Calculated properties

## Pd₈AuZn₂ intermetallic (C2/m), (001) slab, 11.8 Å thick
HSE12 results
remark: doubtful: it includes the strain energy of another functional's geometry
E_surf: 1.54 J m-2

## Ta2MoMn (P4/mmm)
PBEsol+SOC results
near-Fermi-level density of states (DOS, window half-width ≈ 0.2 eV): 0.687 states/eV per atom

## yttrium boride (YB₆) (Pm3̄m), Ru_{Y}, 1 out of 8
HSE06 hybrid DFT results
near-Fermi-level density of states (DOS, window half-width ≈ 0.4 eV): 0.086 states/eV per atom

## Y₄AuAl₃ intermetallic (P4/mmm), (110) slab, 12.6 Å thick
HSE06 hybrid DFT results
computed band gap: 0.00 eV

## lutetium cobalt germanide (LuCo₂Ge₂) (I4/mmm), (100) slab, 5.8 Å thick
HSE06 hybrid DFT results
computed band gap: 0.00 eV

## Pd₆AlSn₂ intermetallic (P6̄2m)
HSE06 hybrid DFT results
computed band gap: 0.00 eV

## ruthenium platinum palladium silicide (Ru₃PtPd₂Si₃) (Pm)
r2SCAN meta-GGA results
lattice parameter a: 6.095 Å
cell parameter along the b axis: 3.771 Å
lattice constant c: 6.165 Å

## cesium gold fluoride (CsAuF₆) (R3̄), (112̄0) slab, 8.0 Å thick
DFT (PBEsol) results
E_vac − E_VBM: 8.75 eV

## Ti12PtIn3 (P4/mmm), neutral Ti vacancy (site 1 of 5), 32-atom cell
r2SCAN meta-GGA results
mean outward displacement of first-shell atoms from the defect site: -0.089 Å
maximum displacement of a host atom from its unrelaxed position: 0.221 Å

## zirconium tungsten titanium carbide (Zr₂WTi₂C₅) (R3m), Hf_{Zr} (site 1 of 2), 1 out of 8
r2SCAN meta-GGA results
near-Fermi-level density of states (DOS, window half-width ≈ 0.4 eV): 0.233 states/eV per atom

## Na2PtO3 (C2/m)
HSE06 hybrid DFT results
computed band gap: 3.17 eV

## K₂CdSbH (P2₁/m), (100) slab, 14.1 Å thick
HSEsol results
E_vac − E_VBM: 2.25 eV

## IrPdSi2 (P21/m), (001) surface, 12.1 Å film
HISS results
remark: doubtful: it includes the strain energy of another functional's geometry
E_surf: 2.17 J m-2

## K2NiF4-type Ba₂ZrO₄, C_{O} (next to 2 Zr), 1 out of 20
PBEsol+SOC results
net μ_spin per cell: 1.998 Bohr magnetons
maximum absolute m_orb over all atomic sites: 0.009 Bohr magnetons

## Sc₂ZnAl₃ intermetallic (R3̄m)
r2SCAN meta-GGA results
lattice parameter a: 5.343 Å
lattice constant c: 12.79 Å

## M-YTaO₄ (C2/c), Pd_{Y}, 1 out of 4
PBEsol+DMFT results
largest long-lived d-shell local moment in the paramagnetic state: 0.799 Bohr magnetons
instantaneous d-shell moment (maximum over sites): 1.203 Bohr magnetons